1. Ta2GeO6 (space group Cc): TM theoretical widest gap near the Fermi level 2.454 eV, theoretical gap between filled and empty levels 2.454 eV
2. FeCsS2O8 (space group P-3, no. 147): hybrid DFT (HSE06) (remark: not the ground state; doubtful) theoretical widest gap near the Fermi level 3.706 eV
3. Ag3KRb2Sb2 (space group R-3m, no. 166): DFT (PBEsol) theoretical widest gap near the Fermi level 1.238 eV, theoretical gap between filled and empty levels 1.238 eV
4. Cd2PbTe3 (space group P1, no. 1), neutral lead-on-cadmium antisite (site 1 of 4), calculated in a cell of 36 atoms: DFT (r2SCAN) theoretical widest gap near the Fermi level 1.011 eV, theoretical gap between filled and empty levels 1.011 eV
5. ZnSn2PbS4 (space group P1, no. 1), aluminum substitutional on zinc, 1 out of 4: PBEsol+D3(BJ) theoretical widest gap near the Fermi level 0.961 eV, theoretical gap between filled and empty levels 0.000 eV
6. InGa2Al4N7 (space group R3m), neutral Al vacancy (site 3 of 4), 42-atom cell: r²SCAN+D3(BJ)-ATM (remark: doubtful: the moment doesn't fit the electron count, so bands are partly filled on this k-mesh) theoretical widest gap near the Fermi level 1.212 eV, theoretical gap between filled and empty levels 0.000 eV
7. Ga4HgP4Se (space group Cm, no. 8): DFT (PBEsol) theoretical widest gap near the Fermi level 0.762 eV, theoretical gap between filled and empty levels 0.762 eV
8. HfNH (space group F-43m), As substituting for N, 5% As: DSH theoretical widest gap near the Fermi level 2.332 eV, theoretical gap between filled and empty levels 2.332 eV
9. ordered K1.5Na0.5PO3F (space group P-3m1, no. 164), neutral phosphorus interstitial, calculated in a cell of 42 atoms: r²SCAN+D3(BJ) theoretical widest gap near the Fermi level 2.223 eV, theoretical gap between filled and empty levels 1.113 eV
10. ZnAg2SiO4 (space group Pc, no. 7): r²SCANh theoretical widest gap near the Fermi level 1.923 eV, theoretical gap between filled and empty levels 1.923 eV
11. Li2MgI4 (space group Cmmm): hybrid DFT (HSE06) theoretical widest gap near the Fermi level 4.330 eV, theoretical gap between filled and empty levels 4.330 eV
12. TiZr2Ba3O9 (space group P-3m1, no. 164): DFT (r2SCAN) theoretical widest gap near the Fermi level 3.001 eV, theoretical gap between filled and empty levels 3.001 eV
13. Cu2MgSiSe4 (space group Pmn21, no. 31), rhodium substitutional on silicon, 1 out of 4: r²SCAN0 (remark: doubtful) theoretical widest gap near the Fermi level 1.466 eV
14. PtZrHfSe6 (space group Cm, no. 8), chromium substitutional on platinum, 25% Cr doping: DD-r²SCANH (remark: doubtful: the moment doesn't fit the electron count, so bands are partly filled on this k-mesh) theoretical widest gap near the Fermi level 0.943 eV, theoretical gap between filled and empty levels 0.000 eV, net spin moment of the cell 2.5 μB, largest spin moment on one atom 3.019 μB
15. rocksalt PbSe, phosphorus substitutional on lead, 1 out of 16: DFT (r2SCAN) theoretical widest gap near the Fermi level 0.767 eV, theoretical gap between filled and empty levels 0.000 eV; vs measured: undoped PbSe (Fm-3m): band gap = 0.27 eV (approximate)
16. LiHZnCO4 (space group Pmn21), S substituting for O (site 3 of 4), 1 in 16: DD-RSH-CAM theoretical widest gap near the Fermi level 7.457 eV, theoretical gap between filled and empty levels 7.457 eV